r²SCAN+rVV10 predicts that rhombohedral YOF(0001) on top of orthorhombic Ca2Ge(100) has a W_sep of 0.46 J m⁻², a closest atomic contact across the interface of 2.29 Å and an interface dipole Δ of -0.79 eV. r²SCAN+rVV10 predicts that Nb(110)/AlN(10−10) (wurtzite structure) (remark: this method failed its lab check) has a W_sep of 3.06 J m⁻², a W_adh (upper limit 2 × metal surface energy) of 3.06 J m⁻² and a contact angle of 76 degrees. r²SCAN+rVV10 predicts that tetragonal Cu2ZnGeS4(001) on top of orthorhombic GeAsSe(001) has a W_sep of 0.59 J m⁻², a closest atomic contact across the interface of 2.48 Å and an interface dipole Δ of 0.53 eV. r²SCAN+rVV10 predicts that R3m MoS2(0001) on Pnma SnSe(100) has a W_sep of 0.36 J m⁻², a closest atomic contact across the interface of 3.39 Å and an interface dipole Δ of 0.21 eV.